First-principles data

Calculations on MnCo2InN (space group P4/mmm) with DFT (LDA) yield a magnetic moment of 0.28 μB per atom. With DFT-r2SCAN, we obtain for Y<sub>2</sub>ScGaN<sub>4</sub> (space group Pmm2, orthorhombic) an electron effective mass m* of 0.28 m_e. Calculations on Hg2SnSiP4 (space group I-4) with DFT-HSE06 yield an electron effective mass m* of 0.09 m_e. Calculations on La<sub>2</sub>Ir<sub>4</sub>GePb<sub>3</sub> (space group P-4m2, tetragonal) with BLYP yield an average DOS within approximately ±0.2 eV of the Fermi level of 0.583 states/eV per atom. Calculations on MnFe3Pt3Ni (space group Pmm2) with DFT-PBEsol yield an average DOS within approximately ±0.2 eV of the Fermi level of 0.803 states/eV per atom, a spin polarization near the Fermi level of -24.24 % and a highest spin magnetic moment among all atomic sites of 3.323 μB. Calculations on LaCoSiP (space group P4/nmm, tetragonal) with DFT-PBEsol yield a transverse elastic wave velocity in the polycrystal of 2.981 km/s and a Debye temperature from elastic constants of 375.8 K. Calculations on B1 HfN with DFT-PBEsol yield an average DOS within approximately ±0.2 eV of the Fermi level of 0.299 states/eV per atom and a mean Fermi speed of 11.04 10⁵ m/s. With DFT (LDA), we obtain for AuSnSb (space group F-43m, cubic) (remark: without LO-TO splitting) a highest optical phonon frequency at Γ of 103 cm^-1. Calculations on Ti3Mn5Co3Zn (space group P3m1) with SevenNet-l3i5 (machine-learned potential) yield a compression modulus of 179 GPa. With SevenNet-0 (machine-learned potential), we obtain for ZrRuFeSn (space group F-43m) (remark: without LO-TO splitting) a highest optical phonon frequency at Γ of 181 cm^-1. Calculations on Al<sub>5</sub>PAs<sub>3</sub>Sb (space group Imm2, orthorhombic) with DFT-r2SCAN yield an E<sub>f</sub> of -0.55 eV/atom. With r²SCAN+rVV10, we obtain for CrMnF<sub>6</sub> (space group R-3, rhombohedral) a magnetic moment of 0.12 μB per atom.